| Compound | Theory | Remark | Calculated dielectric film band gap (Eg) [eV] |
|---|---|---|---|
| amorphous Ho0.6Dy0.4O1.5/GaN | dielectric-dependent PBE0 | a learned potential made the glass; 4f levels left out | 5.370 |
| amorphous Hf0.7Nb0.3O1.84N0.2 on InGaAs2 | dielectric-dependent PBE0 | a learned potential made the glass; this method failed its lab check | 4.744 |
| amorphous SiO1.22N0.52/InAlAs2 | dielectric-dependent PBE0 | a learned potential made the glass; this method failed its lab check | 6.575 |
| amorphous Sc0.9Zr0.1O1.55/Si | dielectric-dependent PBE0 | a learned potential made the glass; this method failed its lab check | 5.824 |